Simulation summary

1. TlSe-type InGaTe2: HSE06 calculated band gap 0.00 eV
2. tetragonal SrTe3O8 in #84: DD-r2SCANH with spin-orbit coupling calculated band gap 4.47 eV
3. K2NiF4-type Ba2RuO4: r2SCAN, with independent particles film's extinction coefficient k at 365 nm 0.73, film's refractive index n at 365 nm 2.28
4. orthorhombic V3CAs in #63: r2SCAN magnetic moment 0.00 μB/atom